the C49 ZrSi$_{2}$(001)/C49 ZrSi$_{2}$(001) interface with 7.3 × 10¹⁴ F atoms/cm² (bottom layer named first, in-plane close-packed directions parallel) was studied in DFT (r2SCAN) (remark: an idealized interface; a lower structure may exist), where its areal Bader charge density of the F equals -5.9 e/nm².

Within DFT (r2SCAN), the hcp Ru(0001) / 7.2 F atoms per nm² / CsCl-type RuAl(110) junction (bottom layer first, 15 lower to 8 upper surface cells, strain at most 2%, close-packed rows parallel) (remark: an idealized interface; a lower structure may exist) is found to have an areal Bader charge density of the F of -6.9 e/nm².